With DFT (r2SCAN), we obtain for orthorhombic K₃CrH₇ [Fmm2] a ρ of 1.94 g/cc, an energy above the lowest-energy combination of other phases of 29 meV per atom and a cohesive energy (E_coh) of 2.28 eV per atom.
Calculations on orthorhombic AgFeSeO₄ [Imma] with r2SCAN+U+rVV10 yield a ρ of 5.78 g/cc and an energy above the lowest-energy combination of other phases of 230 meV per atom.
With DFT (r2SCAN), we obtain for orthorhombic Lu₃Cr₂Si₃ [Cmcm] a ρ of 7.89 g/cc, a cohesive energy (E_coh) of 4.87 eV per atom and an electronic DOS g(EF) of 0.343 per eV per atom.
With r2SCAN+rVV10, we obtain for monoclinic SiSe₃ [P2₁/c] a ρ of 3.97 g/cc, an energy above the lowest-energy combination of other phases of 33 meV per atom and a cohesive energy (E_coh) of 3.58 eV per atom.
With DFT (r2SCAN), we obtain for tetragonal ScIn₂N₃ [I4/mmm] a ρ of 7.17 g/cc, an energy above the lowest-energy combination of other phases of 152 meV per atom and a cohesive energy (E_coh) of 4.51 eV per atom.
Calculations on tetragonal LiFe₂Ga₄ [P4/mmm] with DFT (r2SCAN) yield a ρ of 6.66 g/cc, an energy above the lowest-energy combination of other phases of 21 meV per atom, a cohesive energy (E_coh) of 3.35 eV per atom and an electronic DOS g(EF) of 0.32 per eV per atom.
Calculations on monoclinic Y₂CrO₆ [C2/c] with DFT (r2SCAN) yield a ρ of 4.90 g/cc and a cohesive energy (E_coh) of 6.20 eV per atom.
Calculations on monoclinic CuHf₂O₅ [P2₁/c] with DFT (r2SCAN) yield a ρ of 9.26 g/cc, an energy above the lowest-energy combination of other phases of 43 meV per atom and a cohesive energy (E_coh) of 6.85 eV per atom.
Calculations on SbTeBr [Pnma] with r2SCAN+rVV10 yield a ρ of 5.56 g/cc, an energy above the lowest-energy combination of other phases of 10 meV per atom and a cohesive energy (E_coh) of 2.64 eV per atom.
Calculations on tetragonal LiMnAs [P4/nmm] with DFT (r2SCAN) yield a ρ of 4.17 g/cc, an energy above the lowest-energy combination of other phases of -63 meV per atom and a cohesive energy (E_coh) of 3.27 eV per atom. Measurements on it find a density of 4.02 g/cm³ (LiMnP type, measured density).
With r2SCAN+rVV10, we obtain for hexagonal V₄SbTe₃ [P6₃/mmc] a ρ of 6.70 g/cc, an energy above the lowest-energy combination of other phases of 33 meV per atom, a cohesive energy (E_coh) of 4.27 eV per atom and an electronic DOS g(EF) of 0.39 per eV per atom.
With r2SCAN+rVV10, we obtain for trigonal Hf₃P₄ [P-3m1] a ρ of 8.33 g/cc, a cohesive energy (E_coh) of 6.05 eV per atom and an electronic DOS g(EF) of 0.287 per eV per atom.